Computed values

Task: estimate the rev-vdW-DF2 result for the band of the umbrella of CH3 bonded to Si (mixed with the rock of CH3 bonded to N; 2 modes per cell) at the reacting site before the step O-H* + O-SiMe2(NMe2)* → (O)2SiMe2* + HNMe2 (earlier: SiMe2(NMe2)2 binds at O-H and loses NMe2 as HNMe2) on amorphous SiO2 surface with 4.1 OH groups per nm² (cell covering 1.5 square nanometres) (remark: not checked against measurements; one small patch, and a learned potential made the glass).
Answer: infrared intensity (per cell, field normal to the surface) 21 km/mol

Task: estimate the rev-vdW-DF2 result for the band of the Si-H stretch of SiH bonded to three Si (8 modes per cell) on Si(100)-(2×1), with one H on each dimer atom (1.2 nm² cell) (remark: not checked against measurements).
Answer: infrared intensity (per cell, field normal to the surface) 140 km/mol

Q: What does PBEsol give for the band of the scissor of NH2 bonded to Si (6 modes per cell) at the reacting site after the step N-MoF5* + N2H4 → N-MoF4(NHNH2)* + HF (earlier: MoF6 binds at N-H and loses F as HF; one surface proton had also moved) on (0001) surface of β-Si3N4 bearing 6.0 NH2 and 6.0 NH per square nanometer (cell covering 1.5 square nanometres) (remark: not checked against measurements; the product may have lower forms)?
A: The infrared intensity (per cell, field normal to the surface) is 120 km/mol.